formula	symmetry	functional	heat of formation [eV per atom]
VCo6Al5	Cmmm	r2SCAN	-0.49
Ba4S	Pm-3m	r²SCAN+rVV10	-0.87
Ti6Ga2C	P4/mmm	r2SCAN	-0.54
Cd3Al2Si3O12	Ia-3d	r2SCAN	-2.62
ClO3ScTe	Pnma	r2SCAN	-2.23
CoIrLaSn2	P4/nmm	r2SCAN	-0.47
BaSe4SnSr2	Imma	r²SCAN+rVV10	-1.86
TiSnAs	P4/nmm	r2SCAN	-0.56